Crystal; Case; Theory; Remark; Si 2p binding energy relative to the 4H-SiC valence band maximum, calibrated to one measured line [eV]
4H-SiC(11̄00) with an overlayer of SiO₂; mean line of the regular Si atoms inside the amorphous SiO2 in a stack; HSE06 ΔSCF; "one small model of the interface; includes this model's interface dipole"; 101.84